Computed values

- Ga3As2Sb [P3m1], biaxially strained by +2% in the (0001) plane, cell otherwise fixed: GGA-PBE E_strained − E_unstrained 7.616 meV/atom, avg. in-plane stress (+ = tension) 2.407 GPa
- B1 AlN: PET-OMat-S (machine-learned potential) energy relative to zinc blende 156.6 meV/atom
- Lu3CuS3Te2 [P-62m], +3% (10-10) biaxial strain: GGA-PBE directional harmonic mean hole mass ⟨1/m_h*⟩⁻¹ 1.243 m₀, E_strained − E_unstrained 7.246 meV/atom, avg. in-plane stress (+ = tension) 1.133 GPa
- La2TiO5 [Pnma], -1% biaxial strain in the (010) plane: r2SCAN0 calculated band gap 6.3 eV